First-principles data

Task: estimate the r2SCAN+D3(BJ) result for Pb on the Bi site (Pb_Bi) in BiPt2Se3 [R-3m, #166] (1 of 4 replaced).
Answer: substitutional energy -0.45 eV

Q: What does PBEsol give for a ZnCdO2(010) slab [Pna21, #33] (3.4 Å thin film) (remark: doubtful: this method may have relaxed the cell to another structure than the given one)?
A: The conduction band minimum below the vacuum level is 4.52 eV.

Task: estimate the r2SCAN+rVV10 result for the (110) surface of YScRuAg [P4mm] (11.7 Å film) (remark: doubtful: it includes the strain energy of another functional's geometry).
Answer: surface energy per unit area 1.58 J/m^2

Q: What does PET-OMat-S (machine-learned potential) give for AlAg2 [P4/nmm, #129]?
A: The mean atomic volume is 17.2 Å3/atom.

Task: estimate the TM result for Zr on the Ca site (Zr_Ca) in NiMgCaGe2 [I-4m2, #119] (1 of 5 replaced) (remark: doubtful: it includes the strain energy of another functional's geometry).
Answer: substitutional energy -0.09 eV

Task: estimate the MS-B86bl result for a Zn2AuZr(110) slab [F-43m, #216] (11.4 Å thin film).
Answer: work function φ 4.15 eV

Task: estimate the LDA result for MnPtCuAl [F-43m] (remark: doubtful: it includes the strain energy of another functional's geometry).
Answer: E_f -0.33 eV/atom

Task: estimate the r2SCAN result for P on the S site (P_S) (2-fold site) in PtGeS2Se [C2/m, #12] (5% P-doped).
Answer: net spin magnetic moment per cell 1 μ_B and largest single-site spin moment (m_max) 0.450 μ_B

Q: What does PBEsol give for Sc3Cu2Ga9 [Immm]?
A: The bulk elastic modulus is 94 GPa.

Task: estimate the r2SCAN+SOC result for a neutral P-site vacancy (V_P) in Cu2Zr2Si2AsP [P4mm, #99] (32-atom host supercell, chemical potentials taken from the elemental phases) (remark: doubtful: it includes the strain energy of another functional's geometry).
Answer: E_f 2.59 eV

Q: What does r2SCAN+D4 give for a nanosheet of Bi2BaF12 [P-1, #2] (1 ML)?
A: The average electron effective mass is 1.29 m_e.

Task: estimate the PET-OMat-S (machine-learned potential) result for a neutral Ba vacancy (site 2 of 2) in Ba2In2O5 [C2/c] (36-atom cell, from the pure elements).
Answer: E_f 7.74 eV

Task: estimate the r2SCAN+rVV10 result for Sb on the Mo site (Sb_Mo) (site 1 of 2) in SnVMo2S8 [P3m1, #156] (1 of 6 replaced).
Answer: substitutional energy 4.45 eV

Q: What does r2SCAN give for the (10-10) surface of MnSe [P63mc] (3.6 Å film) (remark: not the ground state)?
A: The largest single-site spin moment (m_max) is 4.491 μ_B.

Q: What does r2SCAN+D3(BJ) give for In on the vanadium site (In_V) in VHfS4 [P-3m1, #164] (1 of 6 replaced)?
A: The substitutional energy is 1.73 eV.

Task: estimate the r2SCAN result for Zn4Si3GeO12 [P-1, #2].
Answer: E_f -2.14 eV/atom